Calculated properties

MACE-MPA-0 (machine-learned potential) predicts that tetragonal PtCo$_6$Rh (P4/mmm) (remark: without LO-TO splitting) has a highest optical phonon frequency at Γ of 213 cm^-1.
PET-OMAD-S (machine-learned potential) gives V7Mo (P4/mmm) (remark: without LO-TO splitting) a highest optical phonon frequency at Γ of 287 cm^-1.
PET-OMAD-S (machine-learned potential) gives orthorhombic Al$_4$Ga$_2$ScP$_7$ (Imm2) (remark: without LO-TO splitting) a highest optical phonon frequency at Γ of 467 cm^-1.
PBEsol predicts that orthorhombic InAsO$_4$ (indium(III) arsenate) (C222$_1$) (remark: doubtful: it relaxed to a cell whose proportions differ from the given one's by over 8%; without LO-TO splitting) has a highest optical phonon frequency at Γ of 861 cm^-1.
HSE06 gives orthorhombic Hg$_7$O$_3$Cl$_2$ (Pbcm) (+2% biaxial strain parallel to (001)) (remark: without LO-TO splitting) a highest optical phonon frequency at Γ of 561 cm^-1.
PBEsol gives tetragonal ZnCu$_2$Ca$_2$O$_2$S$_2$ (I4/mmm) (remark: without LO-TO splitting) a highest optical phonon frequency at Γ of 633 cm^-1.
WC predicts that LaCuGe (P-6m2) (+1.5% biaxial strain in the (0001) plane, other dimensions held) (remark: without LO-TO splitting) has a highest optical phonon frequency at Γ of 222 cm^-1.
PBEsol predicts that AgCrTe2 (R-3m) (remark: without LO-TO splitting) has a highest optical phonon frequency at Γ of 252 cm^-1.
MACE-MPA-0 (machine-learned potential) gives tetragonal PbBiBa$_2$S$_6$ (P4/mmm) (remark: without LO-TO splitting) a highest optical phonon frequency at Γ of 275 cm^-1.
PBEsol gives orthorhombic Al$_2$Ga$_3$InN$_6$ (C222) (remark: without LO-TO splitting) a highest optical phonon frequency at Γ of 709 cm^-1.
optPBE-vdW predicts that orthorhombic AlCuNiPt (Pmmm) (remark: without LO-TO splitting) has a highest optical phonon frequency at Γ of 277 cm^-1.
PET-OMAD-S (machine-learned potential) gives trigonal Ge$_2$SnS$_2$Te (P$\bar{3}$m1) (remark: without LO-TO splitting) a highest optical phonon frequency at Γ of 225 cm^-1.
MACE-MPA-0 (machine-learned potential) gives antiperovskite Ba3SnO (Pm-3m) (+3% uniaxial strain along [001], other dimensions held) (remark: without LO-TO splitting) a highest optical phonon frequency at Γ of 133 cm^-1.
PET-OMat-S (machine-learned potential) gives Hf3Co4Al (R-3m) (remark: without LO-TO splitting) a highest optical phonon frequency at Γ of 264 cm^-1.
SevenNet-0 (machine-learned potential) gives TaPd7 (I4/mmm) (remark: without LO-TO splitting) a highest optical phonon frequency at Γ of 183 cm^-1.
r2SCAN predicts that monoclinic Ru$_3$Cd$_2$O$_8$ (C2/m) (remark: doubtful; without LO-TO splitting) has a highest optical phonon frequency at Γ of 732 cm^-1.